Calculated properties

| Crystal | Symmetry | Method | Result |
|---|---|---|---|
| ScRhPtSn | I-4m2 | PBEsol+DMFT | largest lasting moment of a d shell in the paramagnet 0.069 μB; largest instantaneous moment of a d shell 1.161 μB; mass enhancement of the quasiparticles 1.054 |
| Pd2P | Fm-3m | PBEsol+DMFT | largest lasting moment of a d shell in the paramagnet 0.008 μB; largest instantaneous moment of a d shell 0.801 μB; mass enhancement of the quasiparticles 1.041 |
| Nb4As3P | C2 | PBEsol+DMFT | largest lasting moment of a d shell in the paramagnet 0.066 μB; largest instantaneous moment of a d shell 1.728 μB |
| VAl₂F₄ | I4/mmm | PBEsol+DMFT | largest lasting moment of a d shell in the paramagnet 2.934 μB; largest instantaneous moment of a d shell 2.989 μB |